Calculated properties

trigonal Sn₃In₃Au₃Pd (11-20) surface (P3m1), 4.4 Å thick layer | PET-OMat-S (machine-learned potential) | surface energy σ: 0.6 J/m2
trigonal Ca₂RaAs₂ (11-20) surface (P-3m1), 12.2 Å thick layer | vdW-DF-cx (remark: doubtful: it includes the strain energy of another functional's geometry) | surface energy σ: 0.8 J/m2
Sr2P2O7 (C2/m), (110) surface, 17.0 Å film | r2SCAN+D3(BJ)-ATM | surface energy σ: 0.6 J/m2
hexagonal CuMgP (10-10) surface (P6₃mc), 10.2 Å thick layer | r2SCAN+D3(BJ)-ATM (remark: doubtful: the cells may differ in a second way, such as a distortion that only some of them made, so their differences needn't come from the stated change) | surface energy σ: 1.3 J/m2
tetragonal Cu₂La₄O (100) surface (I4/mmm), 12.3 Å thick layer | SevenNet-0 (machine-learned potential) | surface energy σ: 0.5 J/m2
monoclinic AlAg₂ (001) surface (C2/c), 11.5 Å thick layer | r2SCAN+SOC (remark: doubtful: it includes the strain energy of another functional's geometry) | surface energy σ: 0.9 J/m2
Fe5B2 (Cmmm), (100) surface, 7.2 Å film | AM05 (remark: doubtful: it includes the strain energy of another functional's geometry) | surface energy σ: 3.4 J/m2
NbNiSi (Pnma), (001) surface, 10.5 Å film | PBEsol | surface energy σ: 3.0 J/m2
monoclinic AlNi₄Fe (100) surface (C2/m), 11.4 Å thick layer | PBEsol | surface energy σ: 2.6 J/m2
CaSnF6 (Fm-3m), (001) surface, 8.4 Å film | PET-OMat-S (machine-learned potential) | surface energy σ: 0.3 J/m2
orthorhombic WTa₅ (010) surface (Cmmm), 20.8 Å thick layer | PBEsol | surface energy σ: 2.6 J/m2
tetragonal W₅Ta₃ (110) surface (P4/mmm), 11.3 Å thick layer | HISS (remark: doubtful: it includes the strain energy of another functional's geometry) | surface energy σ: 3.6 J/m2
rhombohedral RbCsO (11-20) surface (R3m), 4.1 Å thick layer | PBEsol | surface energy σ: 0.2 J/m2
hexagonal Rh₃ZrGe₂ (10-10) surface (P6₃/mmc), 11.0 Å thick layer | vdW-DF3-opt1 | surface energy σ: 2.1 J/m2
rhombohedral Ge₂Te₃ (11-20) surface (R-3m), 8.1 Å thick layer | PBEsol | surface energy σ: 0.3 J/m2
tetragonal ordered MgIn₀.₈Al₀.₂ (110) surface (P4/mmm), 9.0 Å thick layer | LDA (remark: doubtful: it includes the strain energy of another functional's geometry) | surface energy σ: 0.7 J/m2